AlOs (Pm-3m), Re impurity, element-rich limits at μ_i = μ_i(pure element) or where a vacancy formation energy reaches zero, other compounds neglected
functional: optB86b-vdW on r2SCAN geometries
remark: the same calculation in r2SCAN missed its lab check; this route is in doubt
Q (V_Os mechanism, equilibrium, Os-rich, from the most stable site): 4.52 eV
activation energy for Os-vacancy-mediated diffusion at equilibrium under Al-rich conditions, referenced to the most stable site: 3.34 eV